Simulation summary

1. two parallel MoSi2N4 layers sliding from AbBcBbA BcCaCcB to AbBcBbA CaAbAaC registry, layers pressed together at 2 GPa, registry given from bottom to top, anions as capital letters: DFT-LDA (remark: not checked against measurements) EDW (shear wall, FK model) 1.918 eV/nm, Frenkel-Kontorova tensile soliton energy 3.245 eV/nm, tensile domain wall width (Frenkel-Kontorova model) 9.82 nm
2. bilayer MoSSe along the AbA BcB → AbA CaC sliding path (bottom layer Se-Mo-S, top layer S-Mo-Se, read upward), layers pressed together at 4 GPa, registry given from bottom to top, anions as capital letters: DFT-LDA (remark: not checked against measurements) EDW (shear wall, FK model) 1.635 eV/nm, Frenkel-Kontorova tensile soliton energy 2.614 eV/nm, tensile domain wall width (Frenkel-Kontorova model) 3.62 nm